First-principles data

Task: estimate the PBEsol result for the point defect As(O) in bromellite (BeO) (uncharged, spin magnetic moment 1 μ_B) (remark: its small supercell probably lowers the symmetry; from a small supercell, whose images affect the defect strongly).
Answer: d(As–Be) to the closest Be atom 1.97 angstrom, distance between As and its 2nd closest neighboring Be atom 2.00 angstrom, separation between arsenic and its 3rd closest neighbouring beryllium atom 2.03 angstrom and 4th shortest As–Be interatomic distance 2.03 angstrom